Computed values

Crystal & Symmetry & Functional & Lowest zone-centre optic mode frequency (negative when imaginary) [cm-1] \\
\hline
Ni$_{6}$In$_{2}$SnSb (nickel indium tin antimonide) & Pmm2 & PET-OMat-S (machine-learned potential) & 62.64 \\